Computed values

(100) CdZnTe2 surface in Pmn21, no. 31, film thickness 6.8 Å | PBE0@PBE | electron affinity (EA): 2.9 eV